Computed values

According to HSE06 on r2SCAN geometries, a Ga atom (neighbours O at 1.81, 1.82, 1.83 and 1.87 Å; nearest metal In at 2.97 Å; 3.51 Å from the defect) at interstitial H (charge 0; as H on metal; nearest metals Zn at 1.7 Å, Ga at 2.1 Å, Zn at 2.8 Å, Ga at 3.2 Å and In at 3.4 Å) in amorphous InGaZnO4 (cooled at 3 K/ps) (remark: a learned potential made the glass; this method's Ga and In couplings were 30 to 70% too small in two measured radicals; the isotropic part lacks core polarization; this form is never the stable one in HSE06) has a ⁶⁹Ga isotropic hyperfine coupling constant of -13.6 MHz, a ⁶⁹Ga hyperfine tensor principal component with the smallest absolute value of -9.3 MHz, an intermediate-magnitude ⁶⁹Ga A-tensor principal component of -15.5 MHz and a largest-magnitude ⁶⁹Ga A-tensor principal component of -16.0 MHz.
According to LAK on r2SCAN geometries, a Ga atom (neighbours O at 1.85, 1.85, 1.86 and 1.89 Å; nearest metal Ga at 3.02 Å; 4.64 Å from the defect) at an O vacancy holding one H (charge 0; as H on metal; the missing O was bonded to 3 Ga; nearest metals Ga at 1.8 Å, Ga at 2.0 Å, Ga at 2.1 Å, Ga at 3.2 Å and Ga at 3.4 Å) in non-crystalline Ga₂O₃ (remark: not checked against measurements; a learned potential made the glass; the isotropic part lacks core polarization; this form is never the stable one in HSE06) has a ⁶⁹Ga isotropic hyperfine coupling constant of 48.2 MHz, a ⁶⁹Ga hyperfine tensor principal component with the smallest absolute value of 45.9 MHz, an intermediate-magnitude ⁶⁹Ga A-tensor principal component of 46.0 MHz and a largest-magnitude ⁶⁹Ga A-tensor principal component of 52.7 MHz.
According to LAK on r2SCAN geometries, a Ga atom (neighbours O at 1.89, 1.89 and 1.91 Å; nearest metal Ga at 2.78 Å; 1.73 Å from the defect) with the most spin in its sphere at an O vacancy (charge +1; the missing O was bonded to 2 Ga and 1 Zn; nearest metals Zn at 1.6 Å, Ga at 1.7 Å, Ga at 2.7 Å, Ga at 3.2 Å and Ga at 3.5 Å) in amorphous Ga-Zn-O with Ga:Zn = 2:1 (remark: not checked against measurements; a learned potential made the glass; the isotropic part lacks core polarization; this form is never the stable one in HSE06) has a ⁶⁹Ga isotropic hyperfine coupling constant of 2404 MHz, a ⁶⁹Ga hyperfine tensor principal component with the smallest absolute value of 2323 MHz, an intermediate-magnitude ⁶⁹Ga A-tensor principal component of 2326 MHz and a largest-magnitude ⁶⁹Ga A-tensor principal component of 2563 MHz.
At the DFT-r2SCAN level, a Ga atom (neighbours O at 1.85, 1.88, 1.90 and 2.28 Å; nearest metal Ga at 2.91 Å; 4.4 Å from the defect) with the most spin in its sphere at an O vacancy holding one H (charge 0; as H on metal; the missing O was bonded to 3 Ga; nearest metals Ga at 1.8 Å, Ga at 1.9 Å, Ga at 2.3 Å, Ga at 2.9 Å and Ga at 3.3 Å) in amorphous Ga-Zn-O with Ga:Zn = 5:1 (remark: not checked against measurements; a learned potential made the glass; this method's Ga and In couplings were 30 to 70% too small in two measured radicals; the isotropic part lacks core polarization; this form is never the stable one in HSE06) shows a ⁶⁹Ga isotropic hyperfine coupling constant of 1632 MHz, a ⁶⁹Ga hyperfine tensor principal component with the smallest absolute value of 1569 MHz, an intermediate-magnitude ⁶⁹Ga A-tensor principal component of 1571 MHz and a largest-magnitude ⁶⁹Ga A-tensor principal component of 1756 MHz.
At the LAK on r2SCAN geometries level, a Ga atom (neighbours O at 1.83, 1.83, 1.84 and 1.88 Å; nearest metal Zn at 2.95 Å; 4.49 Å from the defect) at an O vacancy (charge +1; the missing O was bonded to 2 Ga and 1 Zn; nearest metals Zn at 1.5 Å, Ga at 1.8 Å, Ga at 3.0 Å, Ga at 3.1 Å and Ga at 3.3 Å) in amorphous Ga-Zn-O with Ga:Zn = 1:1 (remark: not checked against measurements; a learned potential made the glass; the isotropic part lacks core polarization; this form is never the stable one in HSE06) shows a ⁶⁹Ga isotropic hyperfine coupling constant of 51.9 MHz, a ⁶⁹Ga hyperfine tensor principal component with the smallest absolute value of 47.7 MHz, an intermediate-magnitude ⁶⁹Ga A-tensor principal component of 48.6 MHz and a largest-magnitude ⁶⁹Ga A-tensor principal component of 59.3 MHz.
According to HSE06 on r2SCAN geometries, a Ga atom (neighbours O at 1.83, 1.87 and 1.87 Å; nearest metal Ga at 2.88 Å; 1.87 Å from the defect) with the most spin in its sphere at an O vacancy holding one H (charge 0; as H on metal; the missing O was bonded to 1 In and 2 Ga; nearest metals Ga at 1.6 Å, Ga at 1.9 Å, In at 2.5 Å, Zn at 3.3 Å and In at 3.5 Å) in amorphous InGaZnO_x (In/Ga/Zn molar ratio 1/3/2) (remark: not checked against measurements; a learned potential made the glass; it may ionize in a larger cell; this method's Ga and In couplings were 30 to 70% too small in two measured radicals; the isotropic part lacks core polarization; this form is never the stable one in HSE06) has a ⁶⁹Ga isotropic hyperfine coupling constant of 2528 MHz, a ⁶⁹Ga hyperfine tensor principal component with the smallest absolute value of 2457 MHz, an intermediate-magnitude ⁶⁹Ga A-tensor principal component of 2458 MHz and a largest-magnitude ⁶⁹Ga A-tensor principal component of 2670 MHz.